Computed values

am-Ga2O3, O atom (bonded to 3 Ga; 3.32 Å from the defect) at an O vacancy with one H 3.0 Å away (charge -1; as H on metal; the missing O was bonded to 3 Ga; the metals nearest to the vacant site are Ga at 1.5 Å, Ga at 1.8 Å, Ga at 2.3 Å, Ga at 3.2 Å and Ga at 3.5 Å) | LAK on r²SCAN geometries (remark: such values missed their lab check; a learned potential made the glass; metals trap two of the electrons) | nuclear quadrupole coupling constant C_Q of ¹⁷O 5.05 MHz
amorphous indium gallium oxide with an atomic In:Ga ratio of 1:2, O atom (bonded to 3 In and 1 Ga; 3.18 Å from the defect) at an O vacancy holding one H (charge +1; as H on metal; the missing O was bonded to 2 In and 2 Ga; nearest metals Ga at 1.9 Å, In at 2.1 Å, In at 2.3 Å, Ga at 2.5 Å and Ga at 3.7 Å) | LAK on r²SCAN geometries (remark: such values missed their lab check; a learned potential made the glass; the structure isn't a minimum in HSE06) | nuclear quadrupole coupling constant C_Q of ¹⁷O 2.74 MHz